Computed values

[r2SCAN+rVV10] Al2SbAs (P-4m2), Ta dopant on an Al site (Ta_Al), an ordered alloy: Ta–As nearest-neighbour bond length for charge +2 = 2.51 angstrom, off-centre displacement of the Ta atom at charge +2 = 0.09 angstrom, Ta–As nearest-neighbour bond length for charge +1 = 2.53 angstrom, off-centre displacement of the Ta atom at charge +1 = 0.19 angstrom, Ta–As nearest-neighbour bond length for charge 0 = 2.57 angstrom, off-centre displacement of the Ta atom at charge 0 = 0.10 angstrom